Calculated properties

formula; symmetry; case; method; result
La2ScAlO6; R-3; on the lattice of La2LuAlO6; DFT (r2SCAN); calculated band gap 4.83 eV
Ti2 W3; Fmmm; biaxial ε_∥ = -2.25%, (010) plane; DFT (r2SCAN); "lattice parameter a 3.102 Å; lattice constant b 4.611 Å; cell parameter along the c axis 21.83 Å; crystal density 13.77 g cm⁻³; mean nearest-neighbour (NN) spacing 2.662 Å; distance from tungsten to the closest atom in its first coordination shell 2.651 Å"